Computed values

r2SCAN meta-GGA run on low-density a-InGaZnO4 (ρ = 4.75 g/cm³), Zn atom (bonded to 3 O; 3.06 Å from the defect) at an O vacancy holding one H (charge -1; as H on metal; the missing O was bonded to 1 In and 2 Ga; nearest metals Ga at 1.6 Å, Ga at 1.8 Å, In at 2.3 Å, Zn at 3.2 Å and Zn at 3.2 Å) (remark: not checked against measurements; a learned potential made the glass; metals trap two of the electrons, and in HSE06 such forms are almost never as stable as charge +1; without the cell's charged background, about 0.2 eV higher per unit of positive charge; with the core hole its sign may differ) finished: initial-state Zn 1s binding-energy shift (relative to its element's mean in the defect-free film) = 0.27 eV, initial-state Zn 1s binding-energy shift (relative to the same atom without the defect) = -0.47 eV